Calculated properties

Al4RuNi3 in No. 229 was studied in r²SCAN, where its formation energy equals -0.7 eV/atom. A freestanding sheet of Sn2HfSe6 in No. 12 (layer count 1) was studied in GGA-PBEsol (remark: doubtful: it includes the strain energy of another functional's geometry), where its formation energy equals -0.6 eV/atom. Within GGA-PBE, LaRu2P2 in I4/mmm (remark: doubtful: it includes the strain energy of another functional's geometry) is found to have a formation energy of -1.0 eV/atom. GeSi3C4 in No. 8 was studied in GGA-PBE, where its formation energy equals 0.4 eV/atom. Within MACE-MPA-0+D3(BJ) (machine-learned potential), GaIn3Cd2O8 in No. 166 is found to have a formation energy of -1.7 eV/atom. Within PBE+D3(BJ), Bi2Sb2STe5 in Pm is found to have a formation energy of -0.2 eV/atom. Within GGA-PBEsol, Sn3Ca4Sr4Ge in No. 6 is found to have a formation energy of -0.7 eV/atom. Ni4GeSi3 in No. 146 was studied in r²SCAN, where its formation energy equals -0.3 eV/atom. Within GGA-PBEsol, GaInB2Sb4 in No. 8 (remark: doubtful: it includes the strain energy of another functional's geometry) is found to have a formation energy of 0.4 eV/atom. AlB2N2P in No. 44 was studied in GGA-PBEsol, where its formation energy equals -0.7 eV/atom. Within PET-OMAD-S+D3(BJ) (machine-learned potential), a freestanding sheet of Sn2S3Se in No. 8 (layer count 1) is found to have a formation energy of -0.4 eV/atom. Within LDA, Ga3In3Te5Se in No. 6 (remark: doubtful: it includes the strain energy of another functional's geometry) is found to have a formation energy of -0.3 eV/atom. ZrHf3S5Se3 in No. 6 was studied in PBE+D3(BJ), where its formation energy equals -1.6 eV/atom. Within GGA-PBEsol, In2HfSiO7 in Cm (remark: doubtful: it includes the strain energy of another functional's geometry) is found to have a formation energy of -2.4 eV/atom. Within GGA-PBEsol, Sc2AlIn3N6 in Cm is found to have a formation energy of -0.8 eV/atom. Within GGA-PBEsol, PdLi2O2 in No. 71 is found to have a formation energy of -1.4 eV/atom. Within LDA, Au3IrAgPt in No. 99 is found to have a formation energy of 0.1 eV/atom. chalcopyrite ZnSnP2 in I-42d was studied in GGA-PBEsol, where its formation energy equals -0.2 eV/atom. Measurements on it find a formation enthalpy of -86.6 kJ/mol, or -0.224 eV/atom. Within GGA-PBE, Ti3ZrO8 in No. 121 (remark: doubtful: it includes the strain energy of another functional's geometry) is found to have a formation energy of -3.0 eV/atom. Mo2TaTiSi8 in No. 21 was studied in PET-OMat-S (machine-learned potential), where its formation energy equals -0.5 eV/atom. GaAlSc in No. 74 was studied in PET-OMAD-S (machine-learned potential), where its formation energy equals -0.5 eV/atom. Within revPBE, Pd2CuRh3 in No. 189 (remark: doubtful: it includes the strain energy of another functional's geometry) is found to have a formation energy of 0.1 eV/atom. PbGeCSi in No. 160 was studied in GGA-PBE, where its formation energy equals 0.6 eV/atom. RuCoSi2 in P21 was studied in PET-OMat-S (machine-learned potential), where its formation energy equals -0.6 eV/atom. Li2AlInTe4 in I-4 was studied in GGA-PBEsol, where its formation energy equals -0.6 eV/atom. Within GGA-PBEsol, SnC in No. 58 is found to have a formation energy of 0.8 eV/atom. Zn2BaP2 in No. 139 was studied in PET-MAD-S 1.6 (machine-learned potential), where its formation energy equals -0.9 eV/atom. Within RPBE, TaS2 in No. 166 (remark: doubtful: it includes the strain energy of another functional's geometry) is found to have a formation energy of -1.0 eV/atom. Experimentally, TaS2 (phase not stated) has a formation enthalpy of -354 kJ/mol (298.15 K). MoNbSe4 in No. 59 was studied in r²SCAN (remark: doubtful: it includes the strain energy of another functional's geometry), where its formation energy equals -0.8 eV/atom. Within MACE-MPA-0 (machine-learned potential), SnTiBiNaO6 in No. 146 is found to have a formation energy of -2.1 eV/atom. Within PET-MAD-S 1.6 (machine-learned potential), SnIn3 in No. 225 is found to have a formation energy of 0.1 eV/atom. ZnMg2Cd3S4Se2 in No. 156 was studied in GGA-PBEsol, where its formation energy equals -0.9 eV/atom.